Calculated properties

hybrid DFT (HSE06) gives V_O in TiN(001)/m-HfO₂(010)/TiN(001) with 7.5 additional O/nm² (in monoclinic HfO₂, 4.4 Å from the outermost electrode layer at interface 2, site with 3 Hf nearest neighbours, areal density 9.4×10¹³ cm⁻²) (remark: one site in one model) a change in the electrode's Bader electron count caused by the defect of 0.76 and a minimum Hf–Hf separation across the vacancy of 3.68 Å.